| Formula | Space group | System | Method | Computed Eg (direct) [eV] |
|---|---|---|---|---|
| Hg2Be2STe3 | Pmm2, no. 25 | (001)-plane biaxial strain: -3% | evGW0@r²SCAN | 0.977 |